DFT results

LDA gives monoclinic Hf0.5Zr0.5O2 (P21/c) alloyed with Sr and W at 3.12% and 3.12% of the metal sites, respectively (relaxed lattice parameters and positions (zero stress), one Hf15Zr15SrWO64 SQS, no configurational averaging) an orientationally averaged static dielectric constant, clamped cell of 19.2, a lowest eigenvalue of the clamped static dielectric tensor of 15.6, an intermediate principal component of the static permittivity tensor (clamped) of 20.1 and a largest principal static ε_r at constant strain of 22.0.
r2SCAN+rVV10//rev-vdW-DF2 gives the reaction CH3OH* → CH3O* + H* on Ru(10-15) precovered with 1.2 dmbd per nm² (1.69 nm² cell, dmbd: 2,3-dimethylbutadiene) (remark: not checked against measurements) a reaction energy E_rxn, non-interacting separate adsorbates of -1.03 eV.